DFT results

According to HSE06, m-ZrO2 (space group P21/c) with substitutional Nb at 12.5% of cation sites and N at 6.25% of anion sites (fully relaxed Zr28Nb4O60N4 supercell, one special quasi-random structure) has a mean static permittivity (at fixed strain) of 21.5, a lowest principal static permittivity (at fixed strain) of 17.2, a middle principal static permittivity (at fixed strain) of 22.9 and a highest principal static permittivity (at fixed strain) of 24.5.
At the rev-vdW-DF2//r2SCAN+rVV10 level, the reaction NMe2* → NMe* + CH3* (ligand's decomposition on a metal; following HNMe2 → NMe2* + H) on clean (111) surface of Ir (A = 1.02 nm² per surface cell) (remark: not checked against measurements) shows a reaction energy of -0.30 eV and a reaction energy (to the product, at the best site found) of -0.51 eV.
According to HSE06 on r2SCAN geometries, an O atom (neighbours Ga at 1.85 Å (which has 4 O), Zn at 1.97 Å (5 O), Zn at 1.99 Å (4 O), Zn at 2.19 Å (5 O); 2.39 Å from the defect) at interstitial H (charge 0; as H on metal; nearest metals Zn at 1.8 Å, Zn at 2.4 Å, Ga at 2.7 Å, Ga at 2.8 Å and In at 3.3 Å) in amorphous In-Ga-Zn oxide (In:Ga:Zn = 1:3:6) (remark: a learned potential made the glass; the structure isn't a minimum in HSE06; this form is never the stable one in HSE06) has an isotropic ¹⁷O hyperfine coupling of -49.5 MHz, a principal ¹⁷O hyperfine value (smallest in size) of -31.7 MHz, a principal ¹⁷O hyperfine value (middle in size) of -31.9 MHz and a principal ¹⁷O hyperfine value (largest in size) of -84.9 MHz.
At the r²SCAN level, an O atom (bonded to 1 In and 2 Ga; 2.70 Å from the defect) at interstitial H (charge -1; as H on metal; nearest metals Zn at 1.8 Å, In at 1.8 Å, Ga at 2.6 Å, Zn at 2.9 Å and Zn at 3.0 Å) in amorphous oxide with a metal composition of In:Ga:Zn = 1:3:2 (remark: not checked against measurements; a learned potential made the glass; usually not the lowest form at this charge; without the cell's charged background, about 0.2 eV higher per unit of positive charge; with the core hole its sign may differ) shows an initial-state O 1s binding-energy shift (relative to its element's mean in the defect-free film) of -0.20 eV and an initial-state O 1s binding-energy shift (relative to the same atom without the defect) of -0.26 eV.
At the r2SCAN+rVV10//rev-vdW-DF2 level, the (10-10) NbSi2 surface (P6422, #181) (outer planes as cut: Si2/Si/Nb2/Si at depths of 0.0/0.7/1.4/2.2 Å) (remark: not checked against measurements) shows a surface energy (at mid-range chemical potentials) of 2.28 J/m².
At the scalar-relativistic r2SCAN level, an isolated system of one neutral cobalt atom and one neutral hafnium atom (lowest-lying state found, rV(r)/(Z_1Z_2) in atomic units) (remark: not checked against measurements) shows a screening function (0.3 Å apart) of 0.114, a screening function (0.35 Å apart) of 0.0877, a screening function (0.4 Å apart) of 0.0675, a screening function (0.45 Å apart) of 0.0526, a screening function (0.5 Å apart) of 0.0417 and a screening function (0.6 Å apart) of 0.0268.
At the RPBE on r2SCAN+rVV10 geometries level, one Mo atom on free-standing monolayer 1T-ZrS2 with two S vacancies, one in each face and as close as they can be (remark: not checked against measurements; may not be converged; the empty opening is metastable; a trap on the path costs more to leave; assumes that the spin changes freely) shows a barrier to pass through the sheet from where it lands of 1.12 eV.
According to TASK, S-decorated O vacancy near the interface of amorphous Al2O3 on amorphous InGaZnO4 (within non-crystalline InGaZnO4, 0.2 Å from interface no. 1) (remark: one site in one model; a metastable level in HSE06; the glass itself may hold the carrier; the same calculation in HSE06 missed its lab check) has a transition level above valence band of amorphous InGaZnO4 (+3/+2) of 0.31 eV, a transition level above valence band of amorphous InGaZnO4 (+2/+1) of 1.89 eV and a transition level above valence band of amorphous InGaZnO4 (+1/0) of 0.79 eV.